Task: estimate the DFT (r2SCAN) result for Ca1 Ni2 Sb2 Zr1 (R3m, rhombohedral).
Answer: calculated band gap 0.24 eV

Q: What does hybrid DFT (HSE06) give for ordered NaLiMg0.5Zn0.5Te2 (Cm, monoclinic)?
A: The lattice constant a is 17.21 Å, the lattice constant b is 4.534 Å, the lattice constant c is 7.870 Å, the density is 4.010 g/cm³, the mean distance to the nearest neighbour is 2.797 Å and the β of the conventional cell is 117.1 °.